Calculated properties

According to HSE12, AgBC4N4 in P-43m (-1.6% biaxial strain in the (001) plane) has a strong-absorption onset (α = 10 μm⁻¹) of 6.566 eV, a reflectivity R(λ = 589 nm) of 4.887 %, an index of refraction at 589 nm of 1.568, an imaginary part of the refractive index at 589 nm of 0.000, an index of refraction at 193 nm of 2.090 and an imaginary part of the refractive index at 193 nm of 0.008.

At the DFT (PBEsol) level, Ba2BiTaO6 in C2/m (-1.5% biaxial strain in the (010) plane) shows a volume of 15.3 Å³ per atom.